Simulation summary

Within GGA-PBEsol, Ti2V2CN (space group C2/m, monoclinic) is found to have a near-Fermi-level density of states (DOS, window half-width ≈ 0.4 eV) of 0.621 states/eV per atom.
Within DFT-LDA, a sheet of HfTiS2Se2 is found to have a near-Fermi-level density of states (DOS, window half-width ≈ 0.4 eV) of 0.168 states/eV per atom.